| Compound | Symmetry | System | Method | Remark | Result |
|---|---|---|---|---|---|
| gaseous Zn(SH) | - | name: (sulfanyl)zinc | PBE0-D3(BJ)//ωB97X-D3(BJ) | not checked against measurements | vertical ionization energy 8.25 eV; adiabatic ionization energy 8.19 eV; EA_v 1.47 eV; adiabatic electron affinity 1.67 eV; anion vertical detachment energy 1.90 eV |
| adlayer of (CH3)3CN on the Si-terminated (10-12) surface of NbSi2 | - | surface cell area 1.53 nm² | r²SCAN+rVV10//rev-vdW-DF2 | not checked against measurements; the surface itself rearranges; at best metastable in rev-vdW-DF2; may be far too high, as forms that rebuild the surface were set aside | coverage-dependent average formation energy per adsorbate, θ = 5.2 nm⁻², relative to CH4, NH3 and H2 in the gas phase 4.01 eV |
| gas-phase dissociation Si(NMe2)2(OH) → Si(NMe2)(OH) + NMe2 | - | - | ωB97M-V//ωB97X-D3(BJ) | not checked against measurements | BDE at 0 K 1.71 eV |
| (100) facet of δ-ZnCl2 | - | reaction Zn* + 2 Cl* + 2 C2H6(g) → Zn vacancy + Zn(C2H5)2(g) + 2 HCl(g) at a top Zn atom (originally bonded to 4 Cl), 1.82 nm² surface cell | rev-vdW-DF2//r²SCAN+rVV10 | r2SCAN+rVV10 missed its lab check on which materials etch | net reaction energy per atom removed 5.33 eV |
| Al2SiO5 in the amorphous state | - | reaction Si-O + HF → Si-F + H-O of one molecule with one Si-O bond, at a single typical bond 1.64 Å long, where the attacked silicon has 4 Si–O bonds and the leaving oxygen has 1 O–Si and 1 O–Al bonds 129° apart | r²SCAN+rVV10 | this method missed its lab check on reaction energies; a learned potential made the glass; the search is unsure in glasses with a metal; the molecule splits at another bond first | reaction energy relative to the gas-phase molecule and the pristine glass (negative = exothermic) 0.11 eV |
| Lu5Pt3 | P6_3/mcm, hexagonal | DFT-r2SCAN optimised crystal structure | PBEsol + Boltzmann transport with a constant mean free path | the same calculation in r2SCAN missed its lab check | apparent charge-carrier density from the modulus of the mean Hall constant at 295 K 8.36 ×10²² cm⁻³; carrier Hall mobility normalised to a mean free path of 1 nm at 295 K 0.392 cm²/Vs |
| dissociation of adsorbed SiH3OC(CH3)(CHC(CH3)(O)) into adsorbed SiH2OC(CH3)(CHC(CH3)(O)) and an adsorbed H atom on the (321) surface of Mo | - | - | harmonic transition-state theory on RPBE//rev-vdW-DF2 | it probably has a faster way to split | log10 of the reverse reaction rate per site in s⁻¹ at unit coverages and 300 °C -0.3; common logarithm of the reaction probability per molecule striking the surface from the gas at 300 °C 0.0 |
| 3C-SiC (F-43m) containing 3.0×10²¹ cm⁻³ of substitutional Ge_Si (6.25% of the Si sublattice) | - | periodically repeated neutral dopants, lattice constants fixed at the undoped r2SCAN values | r2SCAN meta-GGA | not checked against measurements | average linear lattice expansion if the cell were free to relax 0.311 %; fractional lattice constant change divided by dopant number density 1.03 Å³; computed ΔEg from dopant-induced strain only 0.006 eV |
| dehydrated a-SiO2 (1.4 free OH nm⁻², strained and exposed Si) | - | reaction Mo(CO)6 → MoC6O6* (in which the surface's Si-O bond parts), cell footprint 1.45 nm², gas pressure set to 10 Pa | transition-state theory on rev-vdW-DF2//r²SCAN+rVV10 | this method missed its lab check on sticking probabilities; one patch of a glass that a learned potential made; the product can fall back, so it assumes a further step that takes 1 s; the slab has a lower form; with estimated vibrations | log10 of the net rate per site in s⁻¹ at 150 °C, ignoring competing reactions -12.6; log10 of the net rate per site in s⁻¹ at 250 °C, ignoring competing reactions -12.6; log10 of the net rate per site in s⁻¹ at 350 °C, ignoring competing reactions -12.7; log10 of the net rate per site in s⁻¹ at 450 °C, ignoring competing reactions -12.7 |
| β-gallium oxide | C2/m, monoclinic | H_i–N_O pair, lowest formation energy configuration for each q | HSE06 hybrid DFT | the pair may not be bound; the supercell may bias an open shell's anisotropy; its two charges lie on unlike sites or axes; a charge isn't stable at this strain; not checked against measurements | (+3/+2) charge transition level above the VBM at -2% biaxial strain in the (001) plane 1.219 eV |
| gaseous RuCl3(NH2) | - | name: amidotrichlororuthenium | ωB97M-V without VV10//ωB97X-D3(BJ) | - | molecular dipole moment 4.40 D |
| Ru (ruthenium) | Fm-3m, cubic | fluorine interstitial at an intrinsic-type stacking fault with (111) fault plane, vs. its ground-state site in the bulk crystal | r²SCAN (VASP) | not checked against measurements | E_seg (2.5 Å from the fault midplane, coordinated by 3 Ru) 1.311 eV; E_seg (2.7 Å from the fault midplane, coordinated by 4 Ru) 0.264 eV; E_seg (4.8 Å from the fault midplane, coordinated by 4 Ru) -0.017 eV; E_seg (10.9 Å from the fault midplane, coordinated by 6 Ru) 0.960 eV |
| HfO2/SiO2/Si(001) | - | Si atom (bonded to 1 O at 1.65 Å, 1 Cl at 2.08 Å and 2 Si at 2.29 to 2.31 Å; bonded to the added Cl; 0.8 Å into the Si from the Si/SiO2 interface at the channel's upper face) at a Si dangling bond (backed by two Si and one O) with added Cl (charge 0; 0.2 Å into the Si from the Si/SiO2 interface at the channel's upper face) in a stack | r²SCAN ΔSCF on HSE06 geometries | atoms' shifts narrowly missed their lab check; one small model of the interface; the frozen core made Si's shifts 12% too large in test molecules | Si 2p core-level shift (CLS) referenced to the same atom in the defect-free cell 0.72 eV |
| gaseous Co(hfac)3 | - | hfac: hexafluoroacetylacetonato | PBE0-D3(BJ) | - | dipole moment μ 0.02 D; highest occupied molecular orbital (HOMO) energy -8.31 eV; computed HOMO-LUMO separation 5.01 eV; ZPE 542.5 kJ mol⁻¹; absolute entropy at 298 K (standard state) 911 J/(mol K); ω of the strongest IR band (harmonic) 1246 cm⁻¹ |
| aqueous conversion of [Ga(C6H4O2)(OH)(H2O)3] (octahedral, singlet, ligand bound by 2 phenolic O) to [Ga(C6H4O2)(OH)(H2O)2] (trigonal bipyramidal, singlet, ligand bound by 2 phenolic O) | - | balanced by liquid water; ligand, in any protonation state: catecholate | LC-ωPBE-D3(BJ)/SMD//B3LYP-D4 with no outer waters | not checked against measurements | standard Gibbs energy change at 25 °C -5.2 kJ mol⁻¹ |
| gaseous InH2(OMe) | - | name: dihydrido(methoxo)indium | binary-encounter-Bethe (BEB) theory on Hartree-Fock orbitals with an ωB97M-V threshold | not checked against measurements | 70 eV total electron ionisation (EI) cross-section 9.58 Å²; 100 eV total electron ionisation (EI) cross-section 9.48 Å²; 200 eV total electron ionisation (EI) cross-section 7.84 Å²; 500 eV total electron ionisation (EI) cross-section 4.81 Å²; 1000 eV total electron ionisation (EI) cross-section 2.99 Å² |
| Cl-doped Σ7 (321)[-111] symmetric tilt grain boundary in fcc Ir | - | Γ = 1/0.83 atoms/nm² | r2SCAN meta-GGA | this method missed its lab check | E_seg at the most favorable segregation site, relative to a substitutional site in bulk Ir (negative if bound) -2.24 eV |
| bare C54-phase TiSi2(001) | - | intact adsorbed HfCl4, surface coverage 0.64 nm⁻² | r²SCAN on r²SCAN+rVV10 geometries | the thin slab distorts; the surface is metastable, as it has a lower form; partly dissociated, with a bond stretched by over 18% | WF after adsorption 4.51 eV |
| amorphous Al2O3 with 7.2 OH per nm² | - | reaction MoO2Br2 → MoO2Br* + Br*, 1.11 nm² cell, gas at 10 Pa | transition-state theory on HSE06-D3(BJ)//r²SCAN+rVV10 | r2SCAN+rVV10 missed its lab check on sticking probabilities; includes a surface proton's move; one patch of a glass that a learned potential made; other bonds change too; the slab has a lower form; with estimated vibrations | base-10 logarithm of the unimolecular rate constant from the adsorbed state in s⁻¹ at 250 °C 1.4 |
| reaction TaF(NH2)(g) → TaF(g) + NH2(g) | - | - | B2GP-PLYP-D3(BJ)//ωB97X-D3(BJ) | not checked against measurements; a ground state's spin is unsure; spin-contaminated | BDE at 0 K 4.56 eV |
| unimolecular decomposition of the isolated HfCl2(NH2)2 cation to HfCl2(NH2) + NH2⁺ | - | - | ωB97M-V//ωB97X-D3(BJ) | not checked against measurements | dissociation energy at 0 K 6.51 eV |
| Si(111):Cl with one Cl per top Si | - | etch step (*Si)3SiCl + Cl2(g) → (*Si)2SiCl2 + *SiCl (Cl2 breaking the Si-Si back bond), 1.15 nm² surface cell | r²SCAN+rVV10 | not checked against measurements; an adsorbed atom ends beneath the surface | energy of reaction at the most stable site found, referenced to the separated reactants 0.53 eV |
| amorphous In-Ga-Zn oxide (In:Ga:Zn = 1:3:6) | - | O atom (neighbours Zn at 1.88 Å (which has 5 O), Ga at 1.89 Å (4 O), Zn at 1.92 Å (4 O); 2.42 Å from the defect) at interstitial H (charge -1; as H on metal; nearest metals Ga at 1.6 Å, Zn at 1.9 Å, Ga at 2.5 Å, Zn at 3.2 Å and Zn at 3.5 Å) | LAK ΔSCF on r²SCAN geometries | not checked against measurements; a learned potential made the glass; usually not the lowest form at this charge; without the cell's charged background, about 0.2 eV higher per unit of positive charge | core-electron binding energy shift ΔCEBE of O 1s from the O mean in the defect-free film -0.90 eV |
| splitting of Ta(CH2)(CH3)* into Ta(CH3)* and CH2* on the Al3Ta(110) surface with aluminum as the outermost layer | - | - | rev-vdW-DF2 | this method missed its lab check; the saddle has no imaginary mode on a rigid slab | activation energy (Ea) relative to the adsorbed reactant state 1.08 eV |